NiCoRu (11-20) (P3m1, No. 156) (film 3.9 angstroms in thickness) was studied in DFT (PBEsol) (remark: doubtful: it includes the strain energy of another functional's geometry), where its specific surface energy equals 2.8 J/m².